Calculated properties

rutile TiO2 with 3 substitutional Sc_Ti and 1 interstitial Sc in 16 formula units, space group P1, lowest-energy configuration sampled, fully relaxed at zero pressure, a ≤ b in the parent rutile frame | r²SCAN+rVV10 (remark: this method missed its lab check; the rutile cell can't hold a distortion that may lower it; undoped rutile TiO2 comes out much too soft) | soft-mode fraction of the ionic dielectric constant along c 0.18
anatase TiO2 co-doped with 1 Al on Ti and 1 Cl on O sites per 16 formula units, minimum-energy configuration among those examined, symmetry P1, at zero applied stress, ideal anatase axes ordered a ≤ b | LDA (remark: the same calculation in r2SCAN+rVV10 missed its lab check; the cell is polar, so this may be a frozen ferroelectric's response) | soft-mode fraction of the ionic dielectric constant along c 0.20